Simulation summary

| compound | symmetry | case | method | remark | theoretical electronic band gap [eV] | experimental value |
|---|---|---|---|---|---|---|
| orthorhombic At | Cmce | sheet, 4 layers | HSE06+D3 | - | 1.38 | - |
| monoclinic NiPt | C2/m | - | HISS | - | 0.00 | Pt0.5Ni0.5 (alloy, disordered fcc, Fm-3m): band gap = 0 eV (a metal, no gap) |
| hexagonal Ca3STe2 | P6_3/mmc | (10-10) slab, 11.0 Å film | HSE06 hybrid DFT | doubtful: the cells may differ in a second way, such as a distortion that only some of them made, so their differences needn't come from the stated change | 1.11 | - |
| CaPtAs | Pmc21 | (110) surface, 7.8 Å film | EV93 | - | 0.22 | bulk CaPtAs (I41md): band gap = 0 eV (a metal, no gap) |